Calculated properties

We ran DFT (r2SCAN) on Al7Ag2La2Ca (R3m, #160) and found that its ΔHf is -0.45 eV atom⁻¹.
We ran hybrid DFT (HSE06) on oxygen at the fluorine position (O_F) (next to 1 Ca and 2 V) in VCaF4 (I41md, #109) (1 out of 16) and found that its theoretical largest energy gap near the Fermi level is 1.546 eV, its theoretical occupied-unoccupied gap is 1.546 eV, its cell spin magnetic moment is 11 Bohr magnetons and its largest on-site spin moment is 2.432 Bohr magnetons.
When a neutral oxygen interstitial (O_i) in Sc2LaO4 (Fd-3m, #227) (56 atoms per supercell) is calculated with DFT (r2SCAN), the maximum host-atom displacement is 1.345 Å.
When LuRbPo2 (R-3m, #166) is calculated with LC-ωPBE, the VRH shear modulus G is 18.09 GPa, the aggregate Young's modulus Y (VRH) is 45.02 GPa, the Hill-averaged Poisson ratio is 0.244, the vL (polycrystal) is 2.689 km s⁻¹, the polycrystalline shear wave velocity is 1.565 km s⁻¹ and the Debye temperature from elastic constants is 153.6 K.
When a neutral bismuth vacancy (VBi) in BiGaCo2Nb2 (I-42d, #122) (24 atoms per supercell) is calculated with hybrid DFT (HSE06), the theoretical largest energy gap near the Fermi level is 0.393 eV and the theoretical occupied-unoccupied gap is 0.000 eV.
We ran r2SCAN+D3(BJ) on double perovskite IrZnLa2O6(010) surface (5.7 Å thick) and found that its γ_surf is 1.59 J/m².
When V5Ti(100) surface (Cmmm, #65) (10.8 Å thick) is calculated with r2SCAN+D3(BJ)-ATM, the γ_surf is 2.77 J/m².
When a neutral nickel vacancy (VNi) in NiPt2Mg (P4/mmm, #123) (32 atoms per supercell) is calculated with HISS, the largest on-site spin moment is 1.517 Bohr magnetons.
We ran hybrid DFT (HSE06) on a neutral germanium interstitial (Ge_i) in Mg4BaGe3 (P4/mmm, #123) (32 atoms per supercell) and found that its electronic density of states near the Fermi level (within about 0.4 eV) is 0.155 states/eV per atom.
When Ni4Pd2Pt(11-20) surface (R3m, #160) (5.3 Å thick) is calculated with DFT (PBEsol), the theoretical band gap is 0.00 eV.
When Hg2MgS3 (Cmc21, #36) is calculated with PET-MAD-S 1.6 (machine-learned potential), the bulk modulus B is 55 GPa.
When V2TiSi6(001) surface (C222, #21) (19.1 Å thick) is calculated with r2SCAN+D3(BJ)-ATM, the electronic density of states near the Fermi level (within about 0.2 eV) is 0.486 states/eV per atom.
We ran DFT (PBEsol) on Zn4CuIr3 (I4/mmm, #139) and found that its electronic density of states near the Fermi level (within about 0.4 eV) is 0.426 states/eV per atom, its VRH shear modulus G is 73.66 GPa, its aggregate Young's modulus Y (VRH) is 197.7 GPa, its elastic constant C11 is 349.3 GPa, its elastic constant C12 is 90.35 GPa and its elastic constant C13 is 185.5 GPa.
When a neutral antimony vacancy (VSb) (next to 2 Ir and 8 Zr) in IrZr10Sb5 (C2, #5) (32 atoms per supercell) is calculated with hybrid DFT (HSE06), the electronic density of states near the Fermi level (within about 0.4 eV) is 0.626 states/eV per atom.
We ran DFT (r2SCAN) on GaIn3AlPt (I212121, #24) and found that its polycrystalline shear wave velocity is 1.760 km s⁻¹ and its Debye temperature from elastic constants is 211.2 K.
We ran DFT (r2SCAN) on NiCoSi2(001) surface (P21, #4) (13.3 Å thick) and found that its electronic density of states near the Fermi level (within about 0.2 eV) is 0.456 states/eV per atom.
We ran HSE12s on C substituting for N (next to 3 Nb and 3 Ta) in TaNbVN3 (P3m1) (8.33% C) and found that its electronic density of states near the Fermi level (within about 0.4 eV) is 0.215 states/eV per atom.
When aluminum at the gallium position (AlGa) in Ga3MnBa (P4/mmm, #123) (1 out of 18) is calculated with hybrid DFT (HSE06), the theoretical occupied-unoccupied gap is 0.000 eV.
We ran DFT (PBEsol) on copper at the rhodium position (CuRh) in SnRhZr6 (Pm-3, #200) (1 out of 4) and found that its substitution energy is 1.19 eV.
When high-temperature barium germanate(100) surface (6.8 Å thick) is calculated with DFT (PBEsol), the electron affinity χ is 1.90 eV.
When RhIr2Fe(100) surface (I4/mmm, #139) (3.8 Å thick) is calculated with DFT (r2SCAN), the electronic density of states near the Fermi level (within about 0.2 eV) is 1.207 states/eV per atom, the spin polarisation near the Fermi level is -19.64 % and the largest on-site spin moment is 3.359 Bohr magnetons.
We ran hybrid DFT (HSE06) on Ag substituting for Ru in RuNiCu (P3m1) (1 in 9) and found that its electronic density of states near the Fermi level (within about 0.4 eV) is 0.668 states/eV per atom.
We ran hybrid DFT (HSE06) on a neutral aluminum-on-indium antisite (AlIn) in AlGa2InAs4 (I-4, #82) (supercell size: 32 atoms, reference: pure elements) (remark: doubtful: it includes the strain energy of another functional's geometry) and found that its E_form is -0.52 eV.
When Li substituting for Ga in V2GaC (P63/mmc) (1 in 8) is calculated with r2SCAN+rVV10, the electronic density of states near the Fermi level (within about 0.4 eV) is 0.547 states/eV per atom.
We ran DFT (PBEsol) on a neutral indium-on-antimony antisite (InSb) (site 2 of 4) in Ga4InPSb4 (R3m, #160) (supercell size: 30 atoms, reference: pure elements) (remark: doubtful: it relaxed to a cell whose proportions differ from the given one's by over 8%) and found that its E_form is 1.22 eV.
We ran PET-OMat-S (machine-learned potential) on Fe2Ti5Zr6HfSe4 (Cm, #8) and found that its cell volume per atom is 17.9 A^3/atom.
When a (101) thin film of Ca4Sr3 (film thickness ~9 Å, {710}-oriented with respect to the parent cubic axes, La in place of the outermost Ca) is calculated with DFT (r2SCAN), the workfunction is 2.64 eV.
When a (001) thin film of yttrium monosulfide (YS) (thickness ~11 Å, Mn replacing the outermost Y atoms) is calculated with hybrid DFT (HSE06) (remark: doubtful: this k-mesh is coarse for a metal), the workfunction is 3.43 eV.
When Cl substituting for Se (site 3 of 3) in Sb4Se3 (C2/m) (1 in 18) is calculated with vdW-DF2, the electronic density of states near the Fermi level (within about 0.4 eV) is 0.224 states/eV per atom.
We ran hybrid DFT (HSE06) on a neutral lithium vacancy (VLi) in lithium chloride (LiCl) (F-43m, #216) (54 atoms per supercell) and found that its cell spin magnetic moment is 1 Bohr magnetons.
When Cu4Si(110) surface (I4/m, #87) (11.9 Å thick) is calculated with rev-vdW-DF2 (remark: doubtful: it includes the strain energy of another functional's geometry), the γ_surf is 1.79 J/m².
When the (001) surface of PdAgF4 (P21/c) (11.2 Å film) is calculated with hybrid DFT (HSE06), the theoretical min. direct gap is 0.748 eV.